formula; symmetry; system; method; remark; result; experiment
CaAg; Cmcm; (0 0 1) slab, 4.7 Å thick; GGA-PBE; -; surface energy 0.63 J/m2; -
HfZr2CN2; P-3m1; point defect S_C, 1 in every 4 substituted; PET-MAD-S 1.6 (machine-learned potential); -; energy of substitution 0.27 eV; -
Fe2CoNi; Cm; (010) surface, 7.5 Å film; LDA; doubtful: it includes the strain energy of another functional's geometry; surface energy 3.18 J/m2; -
NaMgF3; Pnma; neutral F vacancy (4-fold site), 40-atom cell, from the pure elements; SevenNet-l3i5 (machine-learned potential); -; defect formation energy 5.56 eV; -
Nb2W3; Fmmm; -; GGA-PBEsol; -; cell volume per atom 16.3 Å³/atom; -
Ga2SeS; Pmn21; (1 0 0) slab, 5.6 Å thick; LDA; -; calculated E_gap 0.30 eV; -
Ag4GeCS6; Cm; -; GGA-PBE; -; calculated E_gap 0.63 eV; -
TiTaNb3Ru5; Pm; -; GGA-PBE; doubtful: the average over energy may be far from the value at the Fermi level itself, and can even change the other way; average DOS within approximately ±0.4 eV of the Fermi level 0.659 states/eV per atom; -
MgZnO2; R3m; Cl substituting for O (next to 3 Mg and 1 Zn), under +3% of biaxial strain in the (0001) plane ({111} on the underlying cubic axes), 1 in 14; r²SCAN; -; "calculated maximum bandgap in the neighbourhood of the Fermi energy 1.911 eV; calculated E_gap (HOMO-LUMO) 0.000 eV"; Mg0.5Zn0.5O (alloy): band gap 4.5 eV (film)
B1 RbCl; -; (0 0 1) slab, 13.4 Å thick; GGA-PBE; -; valence band maximum below the vacuum level 6.00 eV; -
Sr2PdO3; Immm; (0 0 1) slab, 12.7 Å thick; HSE06@PBE; -; calculated E_gap 2.03 eV; -
K3NaIn4Te8; P422; -; r²SCAN; -; cell volume per atom 34.4 Å³/atom; -
TiTaW2; Cmm2; (0 1 0) slab, 9.0 Å thick; GGA-PBE; -; average DOS within approximately ±0.2 eV of the Fermi level 1.205 states/eV per atom; -
WMoO6; P4cc; V substituting for W, 1 in 4; LAK; doubtful; total magnetic moment per cell 0.945 μB; -
langasite-type Sr3Al3Si2TaO14; -; neutral point defect V_O (next to 1 Al and 1 Ta), 46-atom simulation cell; HSE06@PBE; doubtful; calculated maximum bandgap in the neighbourhood of the Fermi energy 3.276 eV; -
rock-salt LaN; -; -; mBJ; -; calculated E_gap 0.85 eV; -